DFT results

Compound, Case, Theory, Remark, "dTS(O-H), breaking bond [Å]", Hydrogen-oxygen distance in the activated complex (bond being formed) [Å], "ν‡ (magnitude of the imaginary frequency, fixed slab) [cm⁻¹]", "Q_ads^TS (Bader, net) [e]", ZPE difference between transition state and initial state [eV]
surface reaction CH3CH2OH(ads) + O(ads) → CH3CH2O(ads) + OH(ads) on Mo(110) bearing 10.7 preadsorbed O per nm², cell cross-section 1.12 nm^2, rev-vdW-DF2, "the layer has a lower arrangement that the search missed; the layer rearranges into a higher form than its reference, and a lower one may exist", 1.28, 1.18, 1031, -1.02, -0.13